Ag4Ni7 (C2/m, monoclinic) by DFT-r2SCAN → formation energy 0.23 eV per atom
CdZrMg (P4/nmm, tetragonal) by DFT (LDA) → formation energy -0.14 eV per atom
SnSi5CGe5 (P3m1, trigonal) by DFT-HSE06 (remark: doubtful: it includes the strain energy of another functional's geometry) → formation energy 0.28 eV per atom
Sc3VRu4 (R-3m) by SevenNet-0 (machine-learned potential) → formation energy -0.52 eV per atom
AlCuCo2 (P4/mmm, tetragonal) by PET-OMat-S (machine-learned potential) → formation energy -0.16 eV per atom
Mn3Tl2Se4 (Fmmm, orthorhombic) by DFT-r2SCAN (remark: not the ground state; doubtful: it includes the strain energy of another functional's geometry) → formation energy -0.43 eV per atom
Hg3CdS3Se (R3m, rhombohedral) by WC (remark: doubtful: it includes the strain energy of another functional's geometry) → formation energy -0.35 eV per atom
As2SO2 (P1, triclinic), P1 atomic arrangement with 44% mixed pairs by PBEsol+D3(BJ) (remark: doubtful: it includes the strain energy of another functional's geometry) → formation energy -0.74 eV per atom
In3Sb2As (I4/mmm, tetragonal) by DFT-PBEsol → formation energy 0.00 eV per atom
ZrCo6Si4 (P-6m2, hexagonal) by PET-OMat-S (machine-learned potential) → formation energy -0.65 eV per atom
Be2SeS (P-4m2) by DFT-HSE06 (remark: doubtful: it includes the strain energy of another functional's geometry) → formation energy -1.05 eV per atom
V2Li2Se3S (P3m1, trigonal) by optB88-vdW (remark: doubtful: it includes the strain energy of another functional's geometry) → formation energy -1.06 eV per atom
Ga2In3NAs4 (Cm, monoclinic) by DFT-r2SCAN → formation energy -0.30 eV per atom
AlAg5Co (I4mm, tetragonal) by GAM (remark: doubtful: it includes the strain energy of another functional's geometry) → formation energy 0.24 eV per atom
In4AlPSb4 (Imm2) by PET-OMAD-S (machine-learned potential) → formation energy -0.10 eV per atom
Zn3Mg3Se4Te2 (P3m1, trigonal) by TM (remark: doubtful: it includes the strain energy of another functional's geometry) → formation energy -0.81 eV per atom
MoTa4HfSi4 (P4/m, tetragonal) by TPSS (remark: doubtful: it includes the strain energy of another functional's geometry) → formation energy -0.59 eV per atom
Co4Pt5In (P4/mmm) by DFT-r2SCAN → formation energy -0.15 eV per atom
Tl4RhLaSi2 (P4/mmm, tetragonal) by PET-MAD-S 1.6 (machine-learned potential) (remark: doubtful: it relaxed to a cell whose proportions differ from the given one's by over 8%) → formation energy -0.12 eV per atom
RuPt3Al4 (P4/mmm) by DFT (LDA) (remark: doubtful: it includes the strain energy of another functional's geometry) → formation energy -0.92 eV per atom
Zn4CdMgS6 (Cm, monoclinic) by DFT-HSE06 → formation energy -1.01 eV per atom
Pb2SnFeO6 (R-3, rhombohedral), R-3 atomic arrangement with 100% mixed pairs by r2SCAN+rVV10 → formation energy -1.48 eV per atom
Al5Ni4Ta (P4/mmm, tetragonal) by PET-OMat-S (machine-learned potential) → formation energy -0.58 eV per atom
Au4Ag3CdIn (P-1), P-1 order with 100% unlike pairs by DFT-HSE06 (remark: doubtful: it includes the strain energy of another functional's geometry) → formation energy -0.13 eV per atom